{"formula": "NbO2I", "sg": "Pnma", "case": "sheet, 1 layer", "xc": "r2SCAN+rVV10", "E_f [eV/atom]": -2.35}
{"formula": "vacancy-ordered double perovskite Cs2SnBr6", "sg": "Fm-3m", "xc": "LDA", "remark": "doubtful: it includes the strain energy of another functional's geometry", "E_f [eV/atom]": -1.59}
{"formula": "LaPtSi2", "sg": "Cmcm", "xc": "BLYP", "remark": "doubtful: it includes the strain energy of another functional's geometry", "E_f [eV/atom]": -0.86}
{"formula": "Mg₂HfGeO₆", "sg": "R3, #146", "xc": "r²SCAN", "E_f [eV/atom]": -2.93}
{"formula": "Ti₅Fe₄Ga", "sg": "P4/mmm, #123", "xc": "GGA-PBEsol", "E_f [eV/atom]": -0.46}
{"formula": "Cu₄ZnCdSn₂S₈", "sg": "C2, #5", "xc": "WC", "remark": "doubtful: it includes the strain energy of another functional's geometry", "E_f [eV/atom]": -0.45}
{"formula": "Ta₂CoNi₅Al₄", "sg": "I4/mmm, #139", "xc": "GGA-PBEsol", "E_f [eV/atom]": -0.51}
{"formula": "YSc4In2N7", "sg": "C2/m", "xc": "N12", "E_f [eV/atom]": -1.08}
{"formula": "MgZnS₂", "sg": "Pnma, #62", "xc": "GGA-PBEsol", "E_f [eV/atom]": -1.07}
{"formula": "K₂Sn₄Se₅S₃", "sg": "P1, #1", "xc": "GGA-PBEsol", "E_f [eV/atom]": -0.60}
{"formula": "Ca₂CdI₆", "sg": "P3̄1m, #162", "xc": "r2SCAN+rVV10", "E_f [eV/atom]": -1.73}
{"formula": "K₆Na₆BiSb₃", "sg": "Cm, #8", "xc": "SG4", "remark": "doubtful: it includes the strain energy of another functional's geometry", "E_f [eV/atom]": -0.36}